Simulation summary

Crystal	Space group	Case	Theory	Remark	Result
Ti4WRu3	#123	using the Ti4WCo3 cell parameters	LDA+SOC	doubtful	density of states within about 0.2 eV of the Fermi energy 0.566 states/eV per atom
ScAgCuIn	#216	under biaxial strain of -2% in the (001) plane	GGA-PBEsol	-	density of states within about 0.2 eV of the Fermi energy 0.377 states/eV per atom; average band velocity magnitude at E_F 5.873 10⁵ m/s; strain energy 3.554 meV per atom; mean in-plane normal stress in the tension-positive convention -1.379 GPa
CoV	#221	-	LDA	-	density of states within about 0.2 eV of the Fermi energy 1.543 states/eV per atom; average band velocity magnitude at E_F 2.353 10⁵ m/s; near-E_F spin polarization 25.41 %; largest atomic spin magnetic moment 1.052 Bohr magnetons
WC-type molybdenum phosphide	-	[0001]–[11-20] shear strain: +4.5%	TPSS	-	density of states within about 0.2 eV of the Fermi energy 0.390 states/eV per atom; average band velocity magnitude at E_F 6.177 10⁵ m/s; intraband plasma frequency ω_p (isotropic average) 5.442 eV; (ρλ)_avg over directions 11.37 10⁻¹⁶ Ω m²; strain energy 16.26 meV per atom; tangential stress 8.048 GPa
NbCu2Pt	#123	-	TM	-	density of states within about 0.2 eV of the Fermi energy 1.215 states/eV per atom; average band velocity magnitude at E_F 2.969 10⁵ m/s
B20 nickel monosilicide	#198	-	LDA	doubtful: the average over energy may be far from the value at the Fermi level itself, and can even change the other way	density of states within about 0.2 eV of the Fermi energy 0.322 states/eV per atom
Y3IrNi2	#123	-	HSE03	doubtful	density of states within about 0.2 eV of the Fermi energy 0.494 states/eV per atom
ZrAuZn2	#225	using the TiAuZn2 cell parameters	HSE	-	density of states within about 0.2 eV of the Fermi energy 0.379 states/eV per atom; average band velocity magnitude at E_F 5.914 10⁵ m/s